Calculated properties

dissociation of adsorbed SiCl₃ into adsorbed SiCl₂ and Cl on the O-covered, Si-terminated NiSi₂(111) surface (7.8 O nm⁻²), 1.15 nm² cell by harmonic transition-state theory on RPBE//rev-vdW-DF2 (remark: the surface itself rearranges; the layer rearranges into a lower form than its reference; the layer has a lower arrangement that the search missed; counts from the reactant's rearranged layer; the search may have missed a lower arrangement of the layer; may include a further rebuilding of the surface; may be too fast, as any rise to the separated fragments isn't counted) -> log10 of the forward rate constant in s⁻¹ (200 °C) 10.0, log10 of the forward rate constant in s⁻¹ (300 °C) 10.4, log10 of the forward rate constant in s⁻¹ (400 °C) 10.7
reaction Ru(EtCp)2* → Ru(EtCp)* + (EtCp)* on Al-terminated RuAl(100) precovered with 6.2 CH3 per nm², 1.61 nm² cell by harmonic transition-state theory on optB88-vdW//rev-vdW-DF2 (remark: the same calculation in rev-vdW-DF2 missed its lab check on clean surfaces' barriers; only an estimate, as no saddle converged; may be too fast, as any rise to the separated fragments isn't counted) -> log10 of the forward rate constant in s⁻¹ (200 °C) -15.5, log10 of the forward rate constant in s⁻¹ (300 °C) -10.6, log10 of the forward rate constant in s⁻¹ (400 °C) -7.2, log10 of the reaction probability per collision from the gas (300 °C, if the layer doesn't block it) -20.6
surface step Cu(acac)2* → Cu(acac)* + acac* on a θ-CuAl₂(001) slab with Al termination carrying 3.8 preadsorbed CH₃ per nm², 1.83 nm² cell, acac: acetylacetonate by harmonic transition-state theory on optB88-vdW//rev-vdW-DF2 (remark: the same calculation in rev-vdW-DF2 missed its lab check on clean surfaces' barriers; the surface itself rearranges; an adsorbed state may be short-lived; it may split as it lands; the search may have missed a lower arrangement of the layer; may be too fast, as any rise to the separated fragments isn't counted) -> log10 of the forward rate constant in s⁻¹ (200 °C) 9.0, log10 of the forward rate constant in s⁻¹ (300 °C) 9.7
the reaction ZrCpCl3* + SiI3* → ZrCpCl2* + SiClI3* on Si-terminated ZrSi2(021) (axes c < a < b) by harmonic transition-state theory on optB88-vdW//rev-vdW-DF2 (remark: the same calculation in rev-vdW-DF2 missed its lab check on barriers; the saddle has no imaginary mode on a rigid slab; close to its periodic image, so may depend on the cell's size; a lower path, on which other bonds change too, may exist) -> log10 of the forward rate constant in s⁻¹ (200 °C, per site at unit coverages) 0.9, log10 of the forward rate constant in s⁻¹ (300 °C, per site at unit coverages) 2.8, log10 of the forward rate constant in s⁻¹ (400 °C, per site at unit coverages) 4.1, log10 of the backward rate constant in s⁻¹ (300 °C, per site at unit coverages) 7.9
the reaction SiH2SiH2* → 2 SiH2* on Si-terminated Mo3Si(110) precovered with 4.4 Cl per nm², 1.35 nm² cell by harmonic transition-state theory on r2SCAN+rVV10//rev-vdW-DF2 (remark: the same calculation in rev-vdW-DF2 missed its lab check on clean surfaces' barriers; the barrier may be too high, as the path starts above the reactants' lowest state; no saddle was found on the path) -> log10 of the forward rate constant in s⁻¹ (200 °C) 5.2, log10 of the forward rate constant in s⁻¹ (300 °C) 6.7, log10 of the forward rate constant in s⁻¹ (400 °C) 7.7, log10 of the backward rate constant in s⁻¹ (300 °C, per site at unit coverages) 4.2
reaction Co(tmeda)(CH3)Cl* + H* → Co(tmeda)Cl* + CH4* on Al/Co-terminated CoAl(110), tmeda: tetramethylethylenediamine by harmonic transition-state theory on rev-vdW-DF2 (remark: this method missed its lab check on barriers; the path's real top is probably higher; only an estimate, as no saddle converged; further bonds break past the saddle) -> log10 of the forward rate constant in s⁻¹ (200 °C, per site at unit coverages) 1.3, log10 of the forward rate constant in s⁻¹ (300 °C, per site at unit coverages) 3.6, log10 of the forward rate constant in s⁻¹ (400 °C, per site at unit coverages) 5.2, log10 of the backward rate constant in s⁻¹ (300 °C, per site at unit coverages) -1.4
reaction Ir(C2H4)2(Cp)* → Ir(C2H4)(Cp)* + C2H4* on Ir(211) precovered with 7.7 O per nm², 1.82 nm² cell by harmonic transition-state theory on rev-vdW-DF2 (remark: this method missed its lab check on clean surfaces' barriers; may be too fast, as any rise to the separated fragments isn't counted) -> log10 of the forward rate constant in s⁻¹ (200 °C) 4.1, log10 of the forward rate constant in s⁻¹ (300 °C) 5.7, log10 of the forward rate constant in s⁻¹ (400 °C) 6.9, log10 of the reaction probability per collision from the gas (300 °C, if the layer doesn't block it) 0.0
the reaction NbBr5* + Si* → NbBr4* + SiBr* on Si-terminated NbSi2(10-12) precovered with 13.7 Si per nm², 1.53 nm² cell by harmonic transition-state theory on rev-vdW-DF2 (remark: this method missed its lab check on clean surfaces' barriers; the surface itself rearranges; the layer has a lower arrangement that the search missed; may be too fast, as any rise to the separated fragments isn't counted) -> log10 of the forward rate constant in s⁻¹ (200 °C, per site at unit coverages) 4.8, log10 of the forward rate constant in s⁻¹ (300 °C, per site at unit coverages) 6.3, log10 of the forward rate constant in s⁻¹ (400 °C, per site at unit coverages) 7.3